DFT results

Calculations on Hf2ScKO6 [Amm2, #38] with DFT-PBE (remark: doubtful) yield an effective mass of electrons of 2.11 m0.

With DFT (LDA), we obtain for GaScN2 [R-3m, #166] (ε_[11-20] = +1.5%, uniaxial) (remark: doubtful) an effective mass of electrons of 0.50 m0.

With DFT-r2SCAN, we obtain for Sr3SnI8 [P3m1] an effective mass of electrons of 0.45 m0.

Calculations on Sr3ZrTi2O9 [Cmmm] (-2.25% biaxial strain in the (001) plane) with DFT-r2SCAN yield an effective mass of electrons of 0.66 m0.

Calculations on HfGeSi2O8 [I-4m2, #119] (biaxial ε∥ = -1%, (001) plane) with LAK yield an effective mass of electrons of 0.42 m0.

With GLLB-SC, we obtain for CdMgTe2 [R3m, #160] an effective mass of electrons of 0.14 m0.

Calculations on GeSn2S3Se3 [Cm, #8] with r2SCAN+rVV10 yield an effective mass of electrons of 0.38 m0.

With LAK, we obtain for In4TeSeS2 [P3m1, #156] an effective mass of electrons of 0.14 m0.

With DFT-PBEsol, we obtain for SnZrHf2O8 [P1, #1] (ε_[001] = +0.8%, uniaxial) an effective mass of electrons of 1.34 m0.

Calculations on Pb2BiTaO6 [Amm2] (-1% biaxial strain in the (001) plane) with DFT-PBEsol yield an effective mass of electrons of 0.53 m0.

Calculations on Y2Mn2O7 [Fd-3m] (+0.75% biaxial strain in the (001) plane) with DFT-PBEsol yield an effective mass of electrons of 1.09 m0.

Calculations on InGaAl2O6 [Cm] (+1.5% biaxial strain in the (010) plane) with DFT-PBE yield an effective mass of electrons of 0.30 m0.

With DFT-PBEsol, we obtain for Sn3Si5 [P-43m] (at 2 GPa) (remark: doubtful) an effective mass of electrons of 0.29 m0.

Calculations on a sheet of WSeTe with DFT-PBE (remark: doubtful) yield an effective mass of electrons of 0.52 m0.

With DFT (LDA), we obtain for rock-salt rubidium chloride [Fm-3m, #225] an effective mass of electrons of 0.40 m0. Experiment gives RbCl (Fm-3m) an electron mass of 1.04 m_e (rock salt, polaron mass).

Calculations on AlGaAs2 [P3m1, #156] with DFT-PBEsol yield an effective mass of electrons of 0.09 m0.

Calculations on Ge2SbGaS5 [P3m1, #156] with r2SCAN+rVV10 (remark: doubtful: the gap is so narrow that the bands may be inverted) yield an effective mass of electrons of 0.27 m0.

With DFT-r2SCAN, we obtain for Pb2HfTiO6 [P4/mmm] (remark: doubtful) an effective mass of electrons of 0.82 m0.

Calculations on Mo2SSe2Te [P3m1, #156] (biaxial ε∥ = +1.5%, (0001) plane) with DFT (LDA) yield an effective mass of electrons of 0.65 m0.

With DFT-PBE, we obtain for Zn3CdMgTe5 [R3m, #160] an effective mass of electrons of 0.08 m0.

With DFT (LDA), we obtain for BiCuSCl2 [Cmcm, #63] (ε_[100] = -1%, uniaxial) an effective mass of electrons of 0.40 m0.

With SCAN, we obtain for AlInSb2 [P-4m2, #115] (shear strain of +4.5% between the [001] and [110] directions) an effective mass of electrons of 0.05 m0.

With rSCAN, we obtain for PdNa2C2 [P-3m1, #164] (at a pressure of 10 GPa) an effective mass of electrons of 0.19 m0.

Calculations on 27R-SiC [R3m] (-0.8% uniaxial strain along [1-100]) with DFT-PBEsol yield an effective mass of electrons of 0.39 m0. Experimentally, unstrained SiC (6H, P63mc) has an electron mass of 0.61 m_e.